Simulation summary

When Zn2Pb2BeTe5 (R3m, No. 160) is calculated with PBEsol, the formation enthalpy is -0.23 eV per atom.

When GaIn2YN4 (Pmm2, No. 25) is calculated with PET-OMAD-S (machine-learned potential), the formation enthalpy is -0.50 eV per atom.